Task: estimate the DFT-PBEsol result for sulvanite-type copper tantalum selenide.
Answer: electron effective mass 1.07 m_e